Computed values

formula  space group  system  functional  cleavage energy [J/m^2]
VSSe  P63mc  sheet, 2 layers  PBE+D3(BJ)  0.60